Computed values

Ti3SiC2 in P63/mmc, Re on Ti's site, the lowest of the inequivalent sites by optB86b-vdW on r2SCAN geometries (remark: not checked against measurements) -> heat of solution of rhenium (references: bulk Re and bulk Ti) 1.57 eV
N1 Nb2 in P-31m, no. 162, Cd$_{\mathrm{Nb}}$ center, element-rich limits at μ$_i$ = μ$_i$(pure element) or where a vacancy formation energy reaches zero, other compounds neglected by RPBE on r2SCAN geometries (remark: not checked against measurements) -> heat of solution of bulk cadmium at the Nb-rich limit 3.10 eV, heat of solution of bulk cadmium at the N-rich limit 1.88 eV
B2 Zr1 in P6/mmm, no. 191, Ir$_{\mathrm{B}}$ center, element-rich limits at μ$_i$ = μ$_i$(pure element) or where a vacancy formation energy reaches zero, other compounds neglected by optB86b-vdW on r2SCAN geometries (remark: not checked against measurements; may not be converged with the cell's size) -> heat of solution of bulk iridium at the Zr-rich limit 2.99 eV, heat of solution of bulk iridium at the B-rich limit 4.57 eV
an extra Sb atom in amorphous Si3N4, charge +2, Fermi level at mid-gap, mean over cells' lowest sites by PBEsol on r2SCAN geometries (remark: not checked against measurements; a learned potential made the glass; the guest binds to a flaw of the glass in some cells; this method may prefer other sites) -> E$_{sol}$ vs. isolated Sb atom 0.40 eV